PBEsol on HSE06 geometries run on HZO [No. 7], La–Ti complex (La_Zr–Ti_Hf), polar orthorhombic phase, Hf and Zr in alternate (001) planes, charge 0, spin 1/2, about C1 symmetry, nucleus: Ti with 7 O at 1.82 to 2.59 Å, part of the defect, 2.59 Å from the atom with the most spin (remark: transition-metal guests' couplings missed their lab check; a lower, rearranged state exists) finished: ⁴⁷Ti isotropic hyperfine coupling constant = 0.86 MHz, A_dip(⁴⁷Ti) (A∥ = A_iso + 2A_dip) = 0.13 MHz
LAK on r2SCAN geometries run on amorphous Ga-Zn oxide (Ga:Zn = 5:1), Zn atom (bonded to 3 O; 3.90 Å from the defect) at an O vacancy (charge 0; the missing O was bonded to 3 Ga; nearest metals Ga at 1.4 Å, Ga at 1.6 Å, Ga at 2.6 Å, Ga at 3.3 Å and Ga at 3.3 Å) (remark: such values missed their lab check; a learned potential made the glass; includes a lasting rearrangement of the glass) finished: electric quadrupole interaction constant C_Q(⁶⁷Zn) = 42.9 MHz
r2SCAN on HSE06 geometries run on cubic yttrium oxide, Ge–Si complex (Ge_Y–Si_Y), charge +1, spin 1/2, on the Y site with 6 O at a mean 2.28 Å and the Y site with 6 O at a mean 2.28 Å, about C1 symmetry, nucleus: O with 3 Y at 2.17 to 2.24 Å, 2.59 Å from the atom with the most spin, the higher in isotropic coupling's size of 2 such (remark: this charge is never the stable one; in a test radical the isotropic part was over 25% off the all-electron value) finished: isotropic hyperfine parameter a for ¹⁷O = -48.8 MHz, electron–nuclear dipolar coupling constant T for ¹⁷O (A∥ = A_iso + 2T) = -11.5 MHz
LAK on r2SCAN geometries run on non-crystalline In–Ga–Zn oxide with [In]:[Ga]:[Zn] = 2:1:1, Ga atom (bonded to 5 O; 3.51 Å from the defect) at an O vacancy (charge +2; the missing O was bonded to 2 Ga and 1 Zn; nearest metals Ga at 1.8 Å, Zn at 1.9 Å, Ga at 2.7 Å, Ga at 2.7 Å and Ga at 3.4 Å) (remark: such values missed their lab check; a learned potential made the glass) finished: nuclear quadrupole coupling constant C_Q of ⁷¹Ga = 8.9 MHz
PBEsol on r2SCAN geometries run on NiAl [Pm-3m], Cd on Ni's site, rich limits set by the pure elements or spontaneous vacancies, ignoring other compounds (remark: not checked against measurements) finished: Cd impurity formation energy in the Ni-rich limit, referenced to bulk Cd = 2.61 eV, Cd impurity formation energy in the Al-rich limit, referenced to bulk Cd = 1.49 eV
TASK on r2SCAN geometries run on tetragonal SnO2 (P42/mnm) doped with 5.7×10²⁰ cm⁻³ P (2.08% of the Sn sites), periodic array of neutral dopants, at the undoped r2SCAN lattice, no spin-orbit coupling (remark: the same calculation in HSE06 missed its lab check) finished: calculated doping-induced change in the separation of the host-like conduction and valence band edges = -0.190 eV
ωB97X-D3(BJ) run on reaction of WOCl3F with HCl to form WOCl4 and HF in the gas phase finished: length of the newly formed W–Cl bond in the first product = 2.28 angstrom, MBO of the newly formed W–Cl bond in product 1 = 1.10, Hirshfeld charge q(W) in the first product = 0.69 e, r(H–F) for the bond formed in the second product = 0.93 angstrom, H-F Mayer BO (bond formed, product 2) = 0.97
harmonic transition-state theory on RPBE//rev-vdW-DF2 run on (CH3)2NNH2(ads) → N(CH3)2(ads) + NH2(ads) on Mo(110) at an acac precoverage of 2.3 nm⁻², 1.75 nm² cell, acac: acetylacetonate (remark: the layer has a lower arrangement that the search missed; any barrier to entering the layer is left out; may be too fast, as any rise to the separated fragments isn't counted) finished: log10 of the probability of reaction per impinging gas molecule at 300 °C, provided the layer does not block it = -14.5
r2SCAN with half a core hole run on amorphous indium-zinc oxide (2:1 In:Zn), O atom (neighbours Zn at 1.97 Å (which has 4 O), In at 2.02 Å (5 O), Zn at 2.04 Å (5 O); 3.74 Å from the defect) at an O vacancy (charge 0; the missing O was bonded to 1 In and 3 Zn; nearest metals Zn at 1.9 Å, In at 2.2 Å, Zn at 2.3 Å, Zn at 2.3 Å and In at 3.3 Å), 1 eV broadening, energy scale calibrated to ZnO's measured peak (remark: not checked against measurements; a learned potential made the glass; includes a lasting rearrangement of the glass) finished: oxygen K-edge photoabsorption cross section at peak 1 of 3 = 0.86 Mb, σ_peak (O K-edge, 2nd of 3 peaks) = 1.12 Mb, O K-edge XANES peak cross-section (peak 3 of 3) = 0.66 Mb
rev-vdW-DF2 run on bare monoclinic ZrO2(-111), ordered monolayer of the carboxylic acid C7HF5O2 (R-COOH → RCOO* + H*, R = pentafluorophenyl, H* on a surface anion), 3.38 molecules per nm², 3 per cell finished: number of adsorbate–surface bonds averaged over the molecules = 2 per molecule, mean bonding distance between oxygen in the molecule and zirconium in the surface = 2.26 angstrom
HSE06 at r2SCAN's lattice run on magnesium oxide, Mg-site B (B_Mg), charge +1, C3v symmetry finished: average distance between the defect B atom and 3 neighboring O atoms = 1.402 angstrom
binary-encounter-Bethe (BEB) theory on G0W0 levels//ωB97X-D3(BJ) run on gaseous Ta(OMe)5, name: pentamethoxotantalum (remark: not checked against measurements) finished: ionization rate constant Kiz for Maxwellian electrons at Te = 2 eV = 6e-16 m³/s, ionization rate constant Kiz for Maxwellian electrons at Te = 3 eV = 5.2e-15 m³/s, ionization rate constant Kiz for Maxwellian electrons at Te = 5 eV = 3.5e-14 m³/s, ionization rate constant Kiz for Maxwellian electrons at Te = 10 eV = 1.9e-13 m³/s
optB88-vdW//rev-vdW-DF2 run on the reaction H2O* → OH* + H* on Ru(10-15) precovered with 1.8 (EtCp) per nm², 1.69 nm² cell (remark: the same calculation in rev-vdW-DF2 missed its lab check on clean surfaces' barriers; the clean surface's cell may differ in width) finished: transition-state energy relative to that on the clean surface, both referenced to the gas phase = 0.15 eV
LAK with a full core hole on r2SCAN geometries run on amorphous indium-gallium oxide (2:1 In:Ga), O atom (neighbours Ga at 1.84 Å (which has 4 O), In at 2.14 Å (5 O), In at 2.15 Å (6 O)), defect-free, quenched sample 6, 1 eV broadening, energy scale calibrated to ZnO's measured peak (remark: not checked against measurements; a learned potential made the glass) finished: oxygen K-edge photoabsorption cross section at peak 1 of 4 = 1.01 Mb, σ_peak (O K-edge, 2nd of 4 peaks) = 0.63 Mb, O K-edge XANES peak cross-section (peak 3 of 4) = 0.66 Mb, O K-edge XAS intensity at the top of peak 4 of 4 (as a cross section) = 0.36 Mb
r2SCAN+rVV10 run on (10-14) surface of NiCl2, ligand transfer Cl* + HBr → Br* + HCl, which hands Br to a top Ni atom (originally bonded to 5 Cl), 1.44 nm² cell finished: new bromine–nickel bond length in the product = 2.53 angstrom
transition-state theory with Eckart tunneling on PW6B95-D3(BJ)//ωB97X-D3(BJ) run on gas-phase ligand exchange Cu(dmap)2 + AlCl3 → Cu(dmap)Cl + Al(dmap)Cl2, dmap: 1-dimethylamino-2-propoxide (remark: not checked against measurements; in ωB97M-V at 300 °C it's limited by collisions, so only an upper bound; overstated, as the saddle lies below the reactants; the pair may be trapped as a complex) finished: log10 of the high-pressure-limit rate constant (cm³ molecule⁻¹ s⁻¹) at 100 °C = -9.6, log10 of the high-pressure-limit rate constant (cm³ molecule⁻¹ s⁻¹) at 200 °C = -9.6, log10 of the high-pressure-limit rate constant (cm³ molecule⁻¹ s⁻¹) at 300 °C = -9.5, log10 of the high-pressure-limit rate constant (cm³ molecule⁻¹ s⁻¹) at 400 °C = -9.5